First-principles data

compound; symmetry; functional; remark; E_f [eV per atom]
NiPdGe2; Pmn21; PBE+rVV10L; doubtful: it includes the strain energy of another functional's geometry; -0.4